Within rev-vdW-DF2, Al(C2H5)3/θ-CuAl2(001) (Al-terminated) is found to have a minimum Al-Al bond length between adsorbate and surface of 2.72 angstrom, a d_min(C–Al), adsorbate C to surface Al of 2.25 angstrom, a length of the longest Al-C bond within the adsorbed species of 2.16 angstrom and a longest C-C bond length in the adsorbate of 1.54 angstrom.
The reaction [C2H3O2]* + MoCl5 → Cl* + [C2H3O2]MoCl4 at a full inhibitor layer of acetic acid (bound by AcOH + OH* → C2H3O2* + H2O; 3.4 per nm²) on a-SiO2 (4.1 OH/nm²) (1.45 nm² supercell) was studied in r2SCAN+rVV10 (remark: not checked against measurements; one patch of a glass that a learned potential made; the slab has a lower form), where its ΔE_rxn (separated reactants → adsorbed products) equals -0.93 eV and its overall energy change of reaction from isolated reactants to isolated products equals -0.11 eV.
Within DD-PBE0 on HSE06 geometries, Ni on Si's site in diamond cubic Si (Fd-3m) (charge +1, spin 1/2, about C3v symmetry, nucleus: Si with 4 Si at 2.35 to 2.37 Å, 5.99 Å from the atom with the most spin, mean of 3 alike) (remark: sensitive to the k-mesh) is found to have a Voronoi spin population of the atom of 0.011 electrons.
Within r2SCAN+rVV10, tetragonal (P42/nmc) Hf0.5Zr0.5O2 with Ga on 12.5% of the cation sites and Nb on 12.5% of the cation sites (stress-free, one quasi-random Hf12Zr12Ga4Nb4O64 cell) (remark: this method missed its lab check; the tetragonal cell is distorted, and is tetragonal only on average) is found to have a total energy relative to the ferroelectric orthorhombic phase (Pca21) of -14.8 meV per formula unit.
Interstitial Fe in zinc-blende SiGe (F-43m) (an ordered alloy, charge 0, spin 1, about Td symmetry, nucleus: Fe with 4 Si at 2.41 to 2.42 Å and 6 Ge at 2.80 to 2.81 Å, part of the defect and with the most spin) was studied in r2SCAN on HSE06 geometries, where its Voronoi spin population of the atom equals 2.166 electrons.
the gas-phase dissociative ionization e⁻ + Zr(CH2tBu)Cl3 → ZrCl3⁺ + CH2tBu + 2 e⁻ was studied in B2GP-PLYP-D3(BJ)//ωB97X-D3(BJ) (remark: not checked against measurements), where its 0 K thermochemical threshold energy equals 10.79 eV.
the gas-phase dissociation TiCpBr3⁺ → TiBr3 + Cp⁺ was studied in ωB97M-V//ωB97X-D3(BJ) (remark: not checked against measurements), where its D(0 K) equals 2.07 eV.
Within HSE06//r2SCAN+rVV10, hydroxylated anatase TiO2(001) with 4.7 terminal OH/nm² after adsorption of 4.7 HF/nm² (1.28 nm² surface cell) (remark: a rebuilt layer, which a real surface needn't reach) is found to have a vacuum-level shift ΔE_vac from the unmodified surface, with the slab-interior potential as reference of -0.42 eV.
Within rev-vdW-DF2//r2SCAN+rVV10, the removal of one surface atom as Ti(g) on initially bare TiN(100) in which 5.6 N per nm² have been substituted by O (0.71 nm² surface cell) (remark: not checked against measurements; an upper bound) is found to have an energy of removal at the most favourable site found, using surface ligands where any are needed of 7.58 eV.
A self-supporting film (orientation (110), thickness 3.05 nm) of Ag (No. 225) (21 monolayers, 300 K, transport along [001]) was studied in RPBE on rescaled r2SCAN geometries (remark: not checked against measurements), where its Sharvin conductance per unit width with EF shifted by -0.2 eV equals 27.3 G₀/nm, its Sharvin conductance per unit width with EF shifted by -0.1 eV equals 27.6 G₀/nm, its Sharvin conductance per unit width with EF shifted by +0.1 eV equals 29.3 G₀/nm and its Sharvin conductance per unit width with EF shifted by +0.2 eV equals 29.2 G₀/nm.
gaseous MoCp2(OMe) (name: bis(cyclopentadienyl)(methoxo)molybdenum) was studied in ωB97X-D3(BJ), where its net Hirshfeld charge on the Mo atom equals 0.47 e, its Hirshfeld group charge q(Cp) per ligand equals -0.08 e, its Hirshfeld (stockholder) charge of coordinated methoxide equals -0.31 e, its net Hirshfeld spin population at the Mo site equals 0.74, its Hirshfeld spin population on each cyclopentadienyl ligand equals 0.10 and its Hirshfeld spin density on the methoxy group equals 0.07.
An O atom (bonded to 1 Ga and 2 Zn; 2.69 Å from the defect) at an O vacancy holding one H (charge -1; as H on metal; the missing O was bonded to 1 In, 1 Ga and 2 Zn; nearest metals In at 1.9 Å, Ga at 1.9 Å, Zn at 2.4 Å, Zn at 2.4 Å and Zn at 3.4 Å) in amorphous In-Ga-Zn-O (In:Ga:Zn = 2:1:3) was studied in HSE06 on r2SCAN geometries (remark: such values missed their lab check; a learned potential made the glass; it may ionize in a larger cell; metals trap two of the electrons, and in HSE06 such forms are almost never as stable as charge +1), where its ¹⁷O NMR quadrupolar coupling parameter C_Q equals -2.16 MHz.